Simulation summary

rhombohedral Li₃N in R3̄m was studied in DFT (r2SCAN), where its E_f equals -0.31 eV/atom. In experiments on Li3N (hexagonal, P6/mmm), the formation enthalpy is -164.8 kJ/mol (298 K).
B2CS in I-42d was studied in hybrid DFT (HSE06), where its computed minimum vertical gap between the valence and conduction bands equals 2.22 eV.
hexagonal Ir₂Co₂Fe in P6₃/mmc was studied in DFT (r2SCAN), where its E_f equals -0.02 eV/atom.
orthorhombic NaRbO₂ in Pmmn was studied in DFT (r2SCAN), where its V/N equals 16.3 A^3/atom.
orthorhombic CaN₆ in Fddd was studied in hybrid DFT (HSE06), where its computed VBM–CBM gap equals 4.77 eV.
monoclinic Zr₂Hf₄N in C2/m was studied in DFT (r2SCAN), where its ρ_calc equals 10.79 g/cc, its atomization energy per atom equals 6.54 eV/atom and its total DOS at the Fermi energy equals 0.688 per eV per atom.
tetragonal Rh₂LaSb₂ in P4/nmm was studied in DFT (r2SCAN), where its E_f equals -0.94 eV/atom.
monoclinic NbCuO₃ in C2/m was studied in DFT (r2SCAN), where its ion-clamped dielectric constant (r²SCAN) equals 5.78.
cubic IrRuCrGe in F4̄3m was studied in DFT (PBE), where its ρ_calc equals 12.47 g/cc, its E_hull (compound itself excluded from the hull) equals 136 meV atom⁻¹, its atomization energy per atom equals 5.61 eV/atom and its total DOS at the Fermi energy equals 1.01 per eV per atom.
Within PBEsol, at 300 K with vibrations, tetragonal LiNaS in P4/nmm is found to have a finite-temperature volume V at 300 K (DFT-PBEsol, vibrations included) of 17.77 A^3/atom.
Within r2SCAN+rVV10, monoclinic TcCl₄ in P2/c is found to have a largest atomic magnetic moment of 1.79 μB, a Js of 0.00 T and an E(lowest non-FM order) − E(FM) of -43 meV per magnetic atom.
Within r2SCAN+rVV10, tetragonal AuCsI₂ in I4̄2m is found to have a magnetic moment of 0.00 μB per atom.
Within the RPA on the volume (on PBEsol's orbitals), rhombohedral Ac₃Cs₂SbPo₄ in R3̄m is found to have a RPA equilibrium volume of 45.15 A^3/atom.
trigonal Y₂KAsTe₂ in P3̄m1 was studied in DFT (PBE), where its magnetic moment equals 0.00 μB per atom.
triclinic Ni₄MgSr₃Na₈F₂₄ in P1 was studied in DFT (r2SCAN), where its V/N equals 12.5 A^3/atom.
Within DFT (PBE), trigonal NiMg₂KH₈ in P3̄m1 is found to have a magnetic moment of 0.00 μB per atom.